First-principles data

| Crystal | Space group | System | Functional | Energy of formation [eV] |
|---|---|---|---|---|
| tetragonal Rh₂AgSe₄ (rhodium silver selenide) | I4₁/amd | neutral interstitial Rh (Rhᵢ), 28-atom cell, μi = μi(pure element) | r²SCAN | 0.94 |
| AgCu4Zn8 | C2/m | neutral H interstitial, 26-atom cell, from the pure elements | PBEsol | 0.67 |